DFT results

Q: What does rev-vdW-DF2 give for an ordered monolayer of the sulfonic acid C6H6O3S (R-SO3H → RSO3* + H*, R = phenyl, H* on a surface anion) on bare rutile GeO2(110) (remark: not checked against measurements; sensitive to the slab's thickness; a small difference, which magnifies errors)?
A: The reaction energy ΔE$_r$ per molecule inserted into the monolayer (from 2.80 to 3.74 molecules/nm², negative if downhill) is -1.4 eV.

Task: estimate the BEEF-vdW on rev-vdW-DF2 geometries result for an ordered monolayer of the alkene C14H28 (Si-H* + R-CH=CH2 → Si-CH2CH2R*, R = dodecyl) on Si(110), with one H on each top Si atom (remark: not checked against measurements; a small difference, which magnifies errors).
Answer: reaction energy ΔE$_r$ per molecule inserted into the monolayer (from 3.19 to 4.79 molecules/nm², negative if downhill) -1.6 eV

Q: What does BEEF-vdW on rev-vdW-DF2 geometries give for an ordered monolayer of the carboxylic acid C13H10O2 (R-COOH → RCOO* + ½ H2, R = biphenyl-4-yl) on bare Mo(110) substrate (remark: not checked against measurements; a small difference, which magnifies errors; at one density or more, a carboxylate has bent over, and binds through its carbon too)?
A: The reaction energy ΔE$_r$ per molecule inserted into the monolayer (from 3.58 to 4.09 molecules/nm², negative if downhill) is -1.5 eV.

Task: estimate the r2SCAN+rVV10 on rev-vdW-DF2 geometries result for an ordered monolayer of the phosphonic acid C6H7O3P (R-PO(OH)2 → RPO3H* + ½ H2, R = phenyl) on bare Nb(110) substrate (remark: not checked against measurements; a small difference, which magnifies errors; at one density or more, a ring has leant over, and binds through its carbons; at one density or more, a proton has passed between the heads, so the equation gives their average form).
Answer: reaction energy ΔE$_r$ per molecule inserted into the monolayer (from 3.72 to 4.34 molecules/nm², negative if downhill) -0.6 eV

Q: What does rev-vdW-DF2 give for an ordered monolayer of the alcohol C12H26O (R-OH → RO* + ½ H2, R = dodecyl) on bare Au(111) substrate (remark: not checked against measurements; without the herringbone reconstruction; a small difference, which magnifies errors)?
A: The reaction energy ΔE$_r$ per molecule inserted into the monolayer (from 3.92 to 4.58 molecules/nm², negative if downhill) is -0.4 eV and the reaction energy ΔE$_r$ per molecule inserted into the monolayer (from 4.58 to 5.49 molecules/nm², negative if downhill) is 0.0 eV.

Q: What does BEEF-vdW on rev-vdW-DF2 geometries give for an ordered monolayer of the thiol C8H18S (R-SH → RS* + ½ H2, R = octyl) on bare Cu(110) substrate (remark: not checked against measurements; without the metal adatoms that real thiolates bind; a thicker slab binds a little more weakly; a small difference, which magnifies errors)?
A: The reaction energy ΔE$_r$ per molecule inserted into the monolayer (from 3.72 to 4.46 molecules/nm², negative if downhill) is -1.1 eV and the reaction energy ΔE$_r$ per molecule inserted into the monolayer (from 4.46 to 5.58 molecules/nm², negative if downhill) is -1.6 eV.

Q: What does rev-vdW-DF2 give for an ordered monolayer of the phosphonic acid C8H19O3P (R-PO(OH)2 → RPO3H* + ½ H2, R = octyl) on bare Pd(111) substrate (remark: not checked against measurements; r2SCAN+rVV10's magnetism here may be an artefact; a small difference, which magnifies errors)?
A: The reaction energy ΔE$_r$ per molecule inserted into the monolayer (from 4.36 to 5.09 molecules/nm², negative if downhill) is -0.6 eV.

Task: estimate the rev-vdW-DF2 result for an ordered monolayer of the carboxylic acid C12H24O2 (R-COOH → RCOO* + ½ H2, R = undecyl) on bare Ag(111) substrate (remark: not checked against measurements; a small difference, which magnifies errors).
Answer: reaction energy ΔE$_r$ per molecule inserted into the monolayer (from 3.97 to 4.63 molecules/nm², negative if downhill) -1.0 eV and reaction energy ΔE$_r$ per molecule inserted into the monolayer (from 4.63 to 5.56 molecules/nm², negative if downhill) -1.5 eV

Q: What does r2SCAN+rVV10 on rev-vdW-DF2 geometries give for an ordered monolayer of the phosphonic acid C11H23O3P (R-PO(OH)2 → RPO3H* + ½ H2, R = undec-10-enyl) on clean (110) facet of RuAl (remark: not checked against measurements; r2SCAN+rVV10's magnetism here may be an artefact; a small difference, which magnifies errors)?
A: The reaction energy ΔE$_r$ per molecule inserted into the monolayer (from 3.19 to 3.99 molecules/nm², negative if downhill) is -2.7 eV.

Q: What does optB88-vdW on rev-vdW-DF2 geometries give for an ordered monolayer of the phosphonic acid C11H25O4P (R-PO(OH)2 → RPO3H* + H*, R = 11-hydroxyundecyl, H* on a surface anion) on uncoated rutile-phase SnO$_2$(110) (remark: not checked against measurements; sensitive to the slab's thickness; a small difference, which magnifies errors; at one density or more, not every molecule is bonded to the surface; at one density or more, a proton has passed between the heads, so the equation gives their average form)?
A: The reaction energy ΔE$_r$ per molecule inserted into the monolayer (from 3.11 to 4.66 molecules/nm², negative if downhill) is -2.8 eV.

Task: estimate the BEEF-vdW on rev-vdW-DF2 geometries result for an ordered monolayer of the carboxylic acid C19H38O2 (R-COOH → RCOO* + ½ H2, R = octadecyl) on unpassivated θ-TaN(0001), Ta-terminated (remark: not checked against measurements; the uncoated surface has a lower, rebuilt form; a small difference, which magnifies errors; at one density or more, a carboxylate has bent over, and binds through its carbon too; at one density or more, a packing with broken molecules is lower, so the layer may not last).
Answer: reaction energy ΔE$_r$ per molecule inserted into the monolayer (from 3.84 to 4.48 molecules/nm², negative if downhill) -2.2 eV

Task: estimate the BEEF-vdW on rev-vdW-DF2 geometries result for an ordered monolayer of the carboxylic acid C5H10O2 (R-COOH → RCOO* + H*, R = butyl, H* on a surface anion) on clean (111) facet of Cu$_2$O (remark: not checked against measurements; a non-stoichiometric surface may be more stable; a small difference, which magnifies errors; at one density or more, not every molecule is bonded to the surface; at one density or more, protons moved, so the layer isn't quite the equation's product; at one density or more, includes a rearrangement of the surface).
Answer: reaction energy ΔE$_r$ per molecule inserted into the monolayer (from 3.23 to 4.84 molecules/nm², negative if downhill) -0.6 eV